one H2S molecule on free-standing monolayer h-BN with a triangular nine-atom hole (six B and three N) whose 9 rim atoms each carry one H, permeation TS by HSE06-D3(BJ) on r2SCAN+rVV10 geometries → computed Eg at Γ (96-atom periodic sheet) 5.38 eV